Simulation summary

PBEsol ΔSCF on r2SCAN+rVV10 geometries run on bare Cu₂O (111) substrate, Si atom (in SiH3; bonded to 3 H, and to O and Cu of the surface) of reacted SiH4 (split into SiH3 (on Cu and O) and H (on Cu)), at a coverage of 0.81/nm² (remark: its lab check passed, but had no case like this; another termination may be more stable; the surface is metastable, as it has a lower form; includes a rearrangement of the slab; other products may be lower) finished: core-level Si 2p3/2 binding energy (from the vacuum level of the adsorbate-free surface, calibrated to one measured line) = 106.27 eV
HSE06 ΔSCF on r2SCAN+rVV10 geometries run on bare β-Si3N4(10-10), Si atom (in ClH2Si; bonded to 2 H and Cl, and to N of the surface) of reacted SiH2Cl2 (split into ClH2Si (on N) and Cl (on Si)), coverage 0.76 per nm² (remark: its lab check passed, but had no case like this; other products may be lower) finished: core-level Si 2p3/2 binding energy (from the vacuum level of the adsorbate-free surface, calibrated to one measured line) = 107.25 eV, core-level Si 2p3/2 binding-energy shift (relative to the substrate's own line) = -0.18 eV
r2SCAN ΔSCF on r2SCAN+rVV10 geometries run on Si(100)-(2×1) with two Cl atoms per dimer, one at each end, surface Si atom (bonded to 3 Si, and to F of the adsorbate; 2.0 Å below the adsorbate-free surface's top heavy atom) beside reacted TaF5 (turned into ClF5Ta (with Cl from the slab, on Si)), at a coverage of 0.85/nm² (remark: its lab check passed, but had no case like this; other products may be lower) finished: core-level Si 2p3/2 binding energy (from the vacuum level of the adsorbate-free surface, calibrated to one measured line) = 106.40 eV, core-level Si 2p3/2 binding-energy shift (relative to the substrate's own line) = 1.47 eV, initial-state part of the Si 2p3/2 shift (relative to the substrate's own line) = 1.16 eV, final-state (screening) part of the Si 2p3/2 shift (relative to the substrate's own line) = 0.31 eV